Simulation summary

Crystal	Case	Theory	Remark	Free-surface segregation energy from an interstitial site in bulk Cu (negative if bound) (solute at its most stable site on either fracture surface) [eV]
O at the Σ13 (431)[-111] symmetric tilt grain boundary in fcc Cu	one solute atom per 0.98 nm²	r2SCAN	not checked against measurements	-2.08